Calculated properties

Q: What does HSE06 hybrid DFT give for Pb$_6$O(BO$_3$)$_3$Br (space group Pbcm, no. 57)?
A: The computed band gap E$_g$ is 3.91 eV.

Task: estimate the r2SCAN meta-GGA result for Pd$_2$P (space group P$\bar{6}$2m, no. 189).
Answer: computed band gap E$_g$ 0.00 eV

Q: What does HSE06 hybrid DFT give for tetragonal tantalum oxyphosphate?
A: The computed band gap E$_g$ is 5.55 eV.

Q: What does r2SCAN meta-GGA give for Li$_3$GdSi$_2$ (space group P$\bar{3}$m1, no. 164)?
A: The computed band gap E$_g$ is 0.00 eV.

Measurements on GaP (F-43m) find a band gap of 2.25 eV (p-type).
Task: estimate the optB86b-vdW result for 3C-gallium phosphide.
Answer: computed band gap E$_g$ 1.58 eV

Q: What does HSE06 hybrid DFT give for vacancy-ordered double perovskite rubidium hexabromostannate?
A: The computed band gap E$_g$ is 2.23 eV.

Task: estimate the r2SCAN meta-GGA result for Ni2Pd2Bi3Sb (space group P-6m2).
Answer: computed band gap E$_g$ 0.00 eV

Q: What does HSE06+D3 give for Cd$_2$SnS$_4$ (space group I$\bar{4}$, no. 82)?
A: The computed band gap E$_g$ is 2.46 eV.

Q: What does HSE06+D3 give for HgBrCl (space group Pmmn, no. 59)?
A: The computed band gap E$_g$ is 2.54 eV.

Q: What does HSE06 hybrid DFT give for KAs$_4$O$_6$I (space group P6/mmm, no. 191)?
A: The computed band gap E$_g$ is 3.63 eV.

Task: estimate the HSE06 hybrid DFT result for LaTh$_3$N$_5$ (space group Cm, no. 8).
Answer: computed band gap E$_g$ 1.82 eV

Task: estimate the r2SCAN meta-GGA result for NaHf3P4 (space group R-3m).
Answer: computed band gap E$_g$ 0.00 eV